{"compound": "interstitial hydrogen near the interface of an Al2O3 layer on In-terminated InP(001)", "system": "1.7 Å into the InP from interface 2, the lower cation-terminated (001) face of InP against Al2O3, bonded to 1 P at charge +1, bonded to 1 P at charge -1", "method": "HSE06", "remark": "one site in one model; one charge is only metastable; its depth differs with its charge; this method missed its lab check", "(+1/-1) charge transition level above the VBM of InP [eV]": 1.42, "conduction band minimum of InP minus the (+1/-1) charge transition level [eV]": -0.10, "(+1/-1) charge transition level above the a-Al2O3 VBM [eV]": 2.72, "separation between the amorphous Al2O3 conduction-band edge and the +1/-1 trap level, EC − Et [eV]": 2.72}